DFT results

Q: What does r2SCAN+D3(BJ) give for Sc2ZnN (Cmcm, no. 63)?
A: The E_form is -1.30 eV atom⁻¹.